Computed values

MnCr2GeSe6 (R3), neutral Cr vacancy (site 1 of 2), 30-atom cell, from the pure elements by DFT-PBEsol => E_form 1.3 eV